When the (11-20) face of Ti2GaN (space group R3m) (slab thickness = 8.9 Å) is calculated with r2SCAN, the DOS near EF (about ±0.2 eV) is 0.574 states/eV per atom.